HSE06 gives the Bi2Se3 (100) surface (Pnma) (slab thickness = 17.5 Å) an electron affinity of 4.1 eV.
HSEsol gives the (11-20) surface of InGaBP3 (P3m1) (5.6 Å film) an electron affinity of 4.8 eV.
PBE0@PBE predicts that the Cd2CaC3N6 (010) surface (C2/m) (slab thickness = 10.7 Å) has an electron affinity of 2.0 eV.
PBE gives the β-Ge3N4 (0001) surface (slab thickness = 6.2 Å) an electron affinity of 5.0 eV.
PBE+D3 predicts that the K3P (0001) surface (P63/mmc) (slab thickness = 20.3 Å) has an electron affinity of 1.9 eV.
PBE+D3(BJ) gives a two-dimensional crystal of In2S3 (R-3m) (2L) an electron affinity of 5.8 eV.
PBE+D3(BJ) gives a two-dimensional crystal of BiSb3SeTe5 (Cm) (1-layer-thick film) an electron affinity of 4.3 eV.
PBE gives the (101) surface of TeO2 (P43212) (8.1 Å film) an electron affinity of 3.7 eV.
PBEsol predicts that the Cd2MgTe3 (010) surface (Imm2) (slab thickness = 13.7 Å) has an electron affinity of 4.0 eV.
PBE gives a neutral Sb-on-Bi antisite (6-fold site) in a sheet of Bi2ScSbSe2Te4 (20-atom cell) (remark: doubtful) an electron affinity of 4.6 eV.
PBEsol gives the (11-20) surface of InGa4Sb5 (R3m) (4.4 Å film) an electron affinity of 3.9 eV.
revPBE predicts that the cubic SnTe (001) surface (slab thickness = 9.4 Å) has an electron affinity of 3.7 eV. In experiments on SnTe (Fm-3m), the electron affinity is 4.2 eV (8e+20 carriers per cm³, from Al-Al2O3-SnTe junction, tunnelling).
rSCAN gives the rock salt PbSe (001) surface (Fm-3m) (slab thickness = 6.2 Å) an electron affinity of 3.0 eV. Experimentally, PbSe (Fm-3m) has an electron affinity of 4.2 eV.
PBE predicts that the theta-Al2O3 (100) surface (slab thickness = 5.8 Å) has an electron affinity of 2.8 eV. In the lab, Al2O3 (amorphous) shows an electron affinity of 3 eV.
r2SCAN+rVV10 gives the cubic GaP (110) surface (slab thickness = 7.8 Å) an electron affinity of 4.2 eV. Experimentally, the (110) surface of GaP (F-43m) has an electron affinity of 3.45 eV (single crystal, (110) face, cleaved surface, approximate preliminary value, photoemission).
rev-vdW-DF2 predicts that a two-dimensional crystal of GeBi2S2Te2 (R3m) (1-layer-thick film) (remark: doubtful) has an electron affinity of 5.4 eV.